According to rev-vdW-DF2//r2SCAN+rVV10, atomic Cl adsorbed on bare rutile TiO2(110) (coverage 0.87 per nm²) (remark: not checked against measurements; a self-trapped state could be lower; the gap nearly closes, so it's sensitive to the cell and method; depends on the slab's thickness; a bond of the surface opens) has an adsorption energy (negative if bound) of -1.09 eV and an adsorption energy (against half a free Cl2 molecule) of 0.32 eV.

According to rev-vdW-DF2, CH$_{3}$CH$_{2}$CH$_{2}$CH$_{2}$ adsorbed on the Al/Ir-terminated IrAl(110) surface has a shortest bond from adsorbate C to surface Ir of 2.20 Å, a longest C-C bond length within the adsorbate of 1.53 Å and a C-H bond length within the adsorbate of 1.15 Å.

According to r2SCAN+rVV10//rev-vdW-DF2, CH$_{2}$C(OH)CHCO(a) → CH$_{2}$C(O)CHCO(a) + H(a) on the Ru(0001) facet (remark: the same calculation in rev-vdW-DF2 missed its lab check) has an activation barrier from the adsorbed reactant of 0.51 eV and an energy of the transition state relative to the gas-phase reactant of -3.49 eV.

At the PBE0-D3(BJ)//ωB97X-D3(BJ) level, the gas-phase ligand exchange Mo(N(CH3)2)4 + SiH2Cl2 → Mo(N(CH3)2)3Cl + SiH2ClN(CH3)2 (remark: not checked against measurements) shows an activation enthalpy at 298 K (from separated reactants, singlet path) of 26.2 kJ/mol.

At the DFT (r2SCAN) level, oxygen-doped wurtzite Al$_{0.75}$Sc$_{0.25}$N (12.5% of the anion sites) with 4.17% compensating cation vacancies (σ = 0, single SQS configuration, Al$_{34}$Sc$_{12}$N$_{42}$O$_{6}$) (remark: the same calculation in r2SCAN+rVV10 missed its lab check) shows an electromechanical coupling kt² of 13.2 %.

At the r2SCAN ΔSCF on r2SCAN+rVV10 geometries level, a surface Si atom (bonded to N and 2 Si, and to O of the adsorbate; 1.5 Å below the adsorbate-free surface's top heavy atom) beside reacted acetylacetone (enol) (inserted into a surface Si-Si bond) on Si(100)-(2×1) with one NH$_{2}$ and one H coadsorbed on each dimer in a non-alternating arrangement along the row (at a coverage of 0.85/nm²) (remark: other products may be lower) shows a core-level Si 2p3/2 binding energy (from the vacuum level of the adsorbate-free surface, calibrated to one measured line) of 104.75 eV, a core-level Si 2p3/2 binding-energy shift (relative to the substrate's own line) of 1.50 eV, an initial-state part of the Si 2p3/2 shift (relative to the substrate's own line) of 0.82 eV and a final-state (screening) part of the Si 2p3/2 shift (relative to the substrate's own line) of 0.68 eV.

At the hybrid DFT (HSE06) level, near-interfacial H_i defect in an a-HfO$_{2}$/a-In$_{3}$GaZn$_{2}$O$_{8}$ stack (within amorphous In$_{3}$GaZn$_{2}$O$_{8}$, 3.0 Å off interface 1, attached to 1 O in charge state q = +1, to 1 Hf and 1 Zn in charge state q = -1) (remark: one site in one model; its depth differs with its charge) shows a net spin moment (charge state -1) of 0.00 μB, a length of the H atom's shortest bond, to Zn (charge state -1) of 1.658 Å and an intrinsic atomic orbital (IAO) charge of the H atom (charge state -1) of -0.47 e.

At the ωB97M-V//ωB97X-D3(BJ) level, the gas-phase dissociation LaCl3(NHMe2)⁺ (in loosely held pieces) → LaCl3 + HNMe2⁺ (remark: not checked against measurements) shows a dissociation energy at 0 K of 0.78 eV.

According to ωB97M-V/C-PCM//B3LYP-D4, the aqueous cleavage of the Si-Si bond of SiH2-SiH2 in the ring SiH2(SiH2)5 (a cluster model of amorphous silicon) by OH⁻ (3 further explicit waters, etchant at 1 mol/L, associative path) (remark: this method missed its lab check) has a Gibbs energy of the reactant complex relative to the separated reactants (25 °C) of 39.7 kJ/mol, a Gibbs energy of the first transition state relative to the separated reactants (Si-O forms, 25 °C) of 43.1 kJ/mol, a Gibbs energy of the first intermediate relative to the separated reactants (adduct, 25 °C) of 21.7 kJ/mol, a Gibbs energy of the second transition state relative to the separated reactants (Si-Si breaks, 25 °C) of 46.2 kJ/mol, a Gibbs energy of the second intermediate relative to the separated reactants (with the bond broken and a new group on the center, 25 °C) of 20.0 kJ/mol and a Gibbs energy of the third transition state relative to the separated reactants (H transfer, 25 °C) of 27.8 kJ/mol.

At the r2SCAN with semicore states level, an O atom (bonded to 2 In and 2 Ga at 1.90 to 2.29 Å) in In-Ga-O in the amorphous phase (In:Ga at. ratio 2:1) (pristine structure from quench run 2) (remark: such values missed their lab check; a learned potential made the glass) shows a quadrupole coupling C_Q of ¹⁷O of 3.29 MHz.

According to binary-encounter-Bethe (BEB) theory on Hartree-Fock orbitals with an ωB97M-V threshold, gaseous HNSi (name: iminosilylene) has a peak total electron-impact ionization cross section of 5.96 Å².

According to PBE0-D3(BJ)//ωB97X-D3(BJ), the gas-phase ion-pair formation e⁻ + Rh(C5Me5)(CO) → Rh(CO)⁻ + C5Me5⁺ + e⁻ (remark: not checked against measurements; a ground state's spin is unsure) has a thermochemical threshold energy at 0 K of 8.36 eV.

According to ωB97M-V//r2SCAN+rVV10, the reaction Ru(CO)3(tmm·H)* + H2 → RuH(CO)3* + tmm·H2 on non-crystalline Al$_{2}$O$_{3}$ with 7.2 OH groups per square nanometre and Ru(CO)$_{3}$(tmm·H) grafted onto O by reaction of Ru(tmm)(CO)$_{3}$ with a surface O-H group (1.11 nm² surface unit cell) (remark: not checked against measurements; one patch of a glass that a learned potential made; the precursor's own reaction is doubtful; the slab has a lower form) has an activation barrier (from the adsorbed state) of 1.66 eV, a transition-state energy (relative to the separated reactants) of 1.53 eV, a reaction energy (from the separated reactants to the adsorbed products) of -0.59 eV, a reaction energy (from the separated reactants to the separated products) of 1.09 eV, a reaction energy (from the separated reactants to the separated products, with the surface annealed) of -0.61 eV and a desorption energy of the gaseous product of 1.68 eV.

According to ωB97M-V//ωB97X-D3(BJ), the gas-phase dissociation GaH3(NH3)⁺ (in loosely held pieces) → GaH2(NH3)⁺ + H (remark: not checked against measurements) has a dissociation energy at 0 K of 0.54 eV.

At the ωB97X-D3(BJ) level, gaseous AsCl2(NEtMe)⁻ (doublet, anion of: dichloro(ethylmethylamino)arsine) shows a highest Hirshfeld spin population on one Cl atom of 0.07 and a Hirshfeld spin population on the ethylmethylamido ligand of 0.14.

At the PBEsol on r2SCAN geometries level, one impact of a neutral 5 eV F atom on bare monoclinic HfO$_{2}$($\bar{1}$11) slab (incident along the normal, aimed at a point 0.1 Å from the highest Hf atom, on a line that passes 1.69 Å from O at the top and 0.10 Å from Hf 0.9 Å below the top, slab at 0 K, at the moment of the greatest force on the projectile) (remark: not checked against measurements; one trajectory, not a mean) shows a potential energy (relative to the slab at rest and the projectile far away) of 3.62 eV.